{"compound": "bare Co(0001) substrate", "system": "ordered monolayer of the carboxylic acid C12H25NO2 (R-COOH → RCOO* + ½ H2, R = 11-aminoundecyl), 5.44 × 10¹⁴ molecules/cm², 2 per cell", "method": "rev-vdW-DF2", "remark": "this kind of calculation missed its lab check; such tilts were far too large", "average tail tilt angle from the surface normal [deg]": 24}
{"compound": "pristine TiN(100)", "system": "ordered monolayer of the carboxylic acid C19H38O2 (R-COOH → RCOO* + ½ H2, R = octadecyl), 3.2 × 10¹⁴ molecules/cm², 2 per cell", "method": "rev-vdW-DF2", "remark": "this kind of calculation missed its lab check; such tilts were far too large", "average tail tilt angle from the surface normal [deg]": 55.5}
{"compound": "hydroxylated wurtzite ZnO(0001), with 5.6 bridging OH per nm²", "system": "ordered monolayer of the silanetriol C12H28O3Si (O-H* + R-Si(OH)3 → O-Si(OH)2R* + H2O, R = dodecyl), 3.7 × 10¹⁴ molecules/cm², 2 per cell", "method": "rev-vdW-DF2", "remark": "this kind of calculation missed its lab check; the polar slab has an unscreened field; such tilts were far too large; the silanes aren't cross-linked; protons moved, so the layer isn't quite the equation's product; includes a rearrangement of the surface", "average tail tilt angle from the surface normal [deg]": 49.5}
{"compound": "uncoated rutile-phase GeO₂(110)", "system": "ordered monolayer of the alcohol C18H38O (R-OH → RO* + H*, R = octadecyl, H* on a surface anion), 3.74 × 10¹⁴ molecules/cm², 2 per cell", "method": "rev-vdW-DF2", "remark": "this kind of calculation missed its lab check; sensitive to the slab's thickness; such tilts were far too large; protons moved, so the layer isn't quite the equation's product", "average tail tilt angle from the surface normal [deg]": 48}
{"compound": "uncoated rutile-phase TiO₂(110)", "system": "ordered monolayer of the phosphonic acid C18H39O3P (R-PO(OH)2 → RPO3H* + H*, R = octadecyl, H* on a surface anion), 3.49 × 10¹⁴ molecules/cm², 2 per cell", "method": "rev-vdW-DF2", "remark": "this kind of calculation missed its lab check; sensitive to the slab's thickness; such tilts were far too large; protons moved, so the layer isn't quite the equation's product", "average tail tilt angle from the surface normal [deg]": 52}
{"compound": "bare Al(111)", "system": "ordered monolayer of the alkyne C14H26 (R-C≡CH → RCC* + ½ H2, R = dodecyl), 4.15 molecules per nm², 2 per cell", "method": "rev-vdW-DF2", "remark": "this kind of calculation missed its lab check; such tilts were far too large", "average tail tilt angle from the surface normal [deg]": 42.5}
{"compound": "bare Nb(110)", "system": "ordered monolayer of the phosphonic acid C8H19O3P (R-PO(OH)2 → RPO3H* + ½ H2, R = octyl), 3.72 molecules per nm², 2 per cell", "method": "rev-vdW-DF2", "remark": "this kind of calculation missed its lab check; such tilts were far too large", "average tail tilt angle from the surface normal [deg]": 49}
{"compound": "clean β-Ga₂O₃(010) slab", "system": "ordered monolayer of the sulfonic acid C4H10O3S (R-SO3H → RSO3* + H*, R = butyl, H* on a surface anion), 2.91 × 10¹⁴ molecules/cm², 2 per cell", "method": "rev-vdW-DF2", "remark": "this kind of calculation missed its lab check; such tilts were far too large", "average tail tilt angle from the surface normal [deg]": 60.5}